Computed values

With kinetic Monte Carlo on BEEF-vdW (VASP), we obtain for oxygen on the (110) face of vanadium after a 100-langmuir dose of O2 at 350 K a Θ(O) of 1 ML.
Calculations on oxygen on a monolayer of Ru on Re(0001), after 30 L of O2 at 400 K with BEEF-vdW (VASP) yield an incremental adsorption energy per atom for the last O atoms of -1.82 eV and an average adsorption energy per O atom of -2.38 eV.
With r²SCAN (VASP, on a learned potential's structure, cutoff ev: 450, mesh ang: 32, semicore: True), we obtain for a Σ27(115) rhodium grain boundary with phosphorus occupying interstice 1 a GB segregation energy E_seg per defect of -1.75 eV and a grain boundary energy of -0.0700 J/m2.
Calculations on the As dopant occupying the Ge position at site 8, next to 6 Ti and 1 Ge, within amorphous Ti0.50(Si,Ge)0.50 in contact with Si0.5Ge0.5 (sample 9) with a tunnelling model on HSE06 + SOC yield a log10 of the specific contact resistance in Ω cm² of -8.90.
With r²SCAN (our DFT code, on a learned potential's structure, mesh ang: 32), we obtain for the Mo Σ13(320) GB (configuration 2) a grain boundary energy of 2.198 J/m2.
Calculations on O adsorbed on monolayer Tc on Au(111) under -0.5% strain with RPA (VASP) yield an E_ads(O) at 1/4 ML of -3.92 eV and an adsorption energy of oxygen on increasing the coverage from 1/4 to 1/2 ML of -3.97 eV.
Calculations on a Σ13(320) grain boundary in Rh with N for its tight atom with DFT-r2SCAN yield a GB segregation energy E_seg per defect of 0.0600 eV, a grain boundary energy of 1.60 J/m2, a grain boundary excess volume of 0.713 angstrom and a resistance-area product of 0.661 fΩ m².
Calculations on P-doped a-Ti0.50Si0.50/Si contact sample 7 (dopant on Si site 3, layer 1, coordination: 4 Ti + 2 Si) with r²SCAN (VASP, relaxed, k points: 4) yield an impurity segregation energy from the bulk of -1.31 eV, an electron barrier height shift of -0.04 eV and a volume change on adding the dopant of -2.06 Å³.
Calculations on a (10-12) grain boundary in Ru with S for its roomy atom with DFT-r2SCAN yield a GB segregation energy E_seg per defect of -0.91 eV, a grain boundary energy of 0.15 J/m2, a grain boundary excess volume of 1.14 angstrom and a resistance-area product of 0.698 fΩ m².
Calculations on P hopping along O-Si⁴⁺-O in amorphous SiO2, model F (around 50: Si-O-Si 126° and 130°) with charge +1 with r²SCAN (VASP, relaxed, arrangements: 3) yield a formation energy E_f with respect to the atom in crystalline silicon and a host of the same charge of -0.05 eV.
With DFT-r2SCAN, we obtain for the Σ3(112) grain boundary of iridium with solute P in interstice 1 a GB segregation energy E_seg per defect of -1.54 eV, a grain boundary energy of -0.42 J/m2, a grain boundary excess volume of 0.786 angstrom and a resistance-area product of 0.681 fΩ m².
Calculations on Be hopping along O-Si⁴⁺-O in amorphous SiO2, model A (around 80: Si-O-Si 138° and 171°) with r²SCAN (VASP, relaxed, arrangements: 2, mesh: 1, repeats: 2x1x1) yield a formation energy referenced to the atom in crystalline Si of 0.09 eV.
With r²SCAN (our DFT code, unrelaxed, k points: 2), we obtain for interstitial C in the amorphous film of an a-Ti0.50Si0.50/Si contact (site 3, 1 Ti and 3 Si neighbors, sample 1) an impurity segregation energy from the bulk of -0.23 eV and an electron barrier height shift of 0.057 eV.
Calculations on the S-doped W Σ3(111) grain boundary (tight substitutional site, 2-fold cell) with PET-MAD (a learned potential, grain ang: 18, relaxed ang: 13) yield a GB segregation energy E_seg per defect of -2.55 eV and a grain boundary excess volume of 0.529 angstrom.
Calculations on a Σ7(123) tungsten grain boundary containing an interstitial nitrogen impurity at site 1 with r²SCAN (CP2K, on a learned potential's structure, mesh ang: 28, transmission mesh ang: 130) yield a resistance-area product of 1.290 fΩ m².
Calculations on oxygen on a monolayer of Os on Pt(111) at +8.95% strain with PET-MAD (a learned potential) yield an E_ads(O) at 1/4 ML of -5.73 eV, an adsorption energy of oxygen on increasing the coverage from 1/4 to 1/2 ML of -4.07 eV, a differential O adsorption energy from 1/2 to 1 ML of -2.30 eV and a frequency of the oxygen vibration normal to the surface at 1/4 ML coverage of 379 1/cm.
Calculations on a Σ11(332) grain boundary in Mo with C in hole 3 and C for its roomy atom and C for its tight atom with DFT-r2SCAN yield a grain boundary excess volume of 1.03 angstrom and a resistance-area product of 1.295 fΩ m².
With BEEF-vdW (VASP, free layers: 2, k points: 18, layers: 4), we obtain for O/Co(0001) at +1% strain an E_ads(O) at 1/4 ML of -2.44 eV and a work function change at 1/4 ML of 0.79 eV.
Calculations on O adsorbed on monolayer Mo on Pd(111) with r²SCAN (our DFT code, cutoff ev: 600, free layers: 3, k points: 16, layers: 7) yield an E_ads(O) at 1/4 ML of -4.20 eV.
With kinetic Monte Carlo on the mean of r²SCAN and BEEF-vdW, we obtain for oxygen on the Ru(0001)-supported Rh monolayer following 100 L O2 exposure at 600 K (remark: a bulk oxide is more stable) a Θ(O) of 0.41 ML.
Calculations on oxygen on the Ir(111)-supported Rh monolayer following 4.9 L O2 exposure at 450 K with BEEF-vdW (VASP) yield an incremental adsorption energy per atom for the last O atoms of -1.34 eV and an average adsorption energy per O atom of -1.63 eV.
Calculations on O adsorbed on monolayer Os on Au(111) under -3% strain with r²SCAN (VASP) yield an E_ads(O) at 1/4 ML of -3.82 eV.
Calculations on the P-on-Si substitution with 1 Ti, 1 Ge and 2 Si neighbours at the a-Ti0.50(Si,Ge)0.50-on-Si0.5Ge0.5 contact (layer 1, site 1, sample 3) with r²SCAN (VASP, unrelaxed, k points: 2) yield an impurity segregation energy from the bulk of -1.06 eV and an electron barrier height shift of -0.170 eV.
With PET-MAD (a learned potential), we obtain for the second structure of the Σ = 11 (332) CSL boundary in rhodium co-doped with C (interstitial position 1 and the compressed lattice site), H (interstitial position 2) and S (the expanded lattice site) a GB segregation energy E_seg per defect of -0.36 eV, a grain boundary energy of 0.63 J/m2 and a grain boundary excess volume of 0.879 angstrom.